Formula & Symmetry & Method & Remark & Magnetic moment per atom [μB/atom] \\
\hline
Ca$_2$SF$_2$ & P-3m1, No. 164 & r2SCAN+rVV10 & - & 0.00 \\
Ag$_2$GaAlTe$_4$ & I-4, No. 82 & r2SCAN meta-GGA & - & 0.00 \\
Hf$_3$SnO$_8$ & P-1, No. 2 & r2SCAN meta-GGA & - & 0.00 \\
Sr$_3$Lu$_4$O$_9$ & R32, No. 155 & r2SCAN meta-GGA & - & 0.00 \\
Li$_2$MgGa & F-43m, No. 216 & r2SCAN meta-GGA & - & 0.00 \\
HfTaAl$_6$ & P4/mmm, No. 123 & r2SCAN meta-GGA & - & 0.00 \\
RhSi & P2$_1$/c, No. 14 & r2SCAN meta-GGA & - & 0.00 \\
Y$_2$ZrN$_3$ & P-3m1, No. 164 & r2SCAN meta-GGA & - & 0.00 \\
Na$_3$Sn & I4/mmm, No. 139 & r2SCAN meta-GGA & - & 0.00 \\
Co2CuGe2 & Pmma & r2SCAN meta-GGA & - & 0.18 \\
Zr3Pd4Bi4 & P-43m & r2SCAN meta-GGA & - & 0.00 \\
Ga$_4$Bi$_3$As & P-43m, No. 215 & r2SCAN+rVV10 & - & 0.00 \\
Mg2CdSe3 & Cc & r2SCAN meta-GGA & - & 0.00 \\
ZrCuSi2 & P4/nmm & r2SCAN meta-GGA & - & 0.00 \\
Pr$_3$Rh$_2$Tl$_3$ & P-62m, No. 189 & r2SCAN meta-GGA & 4f moments left out & 0.00 \\
Y$_2$TaPd$_9$ & P4/mmm, No. 123 & r2SCAN meta-GGA & - & 0.00 \\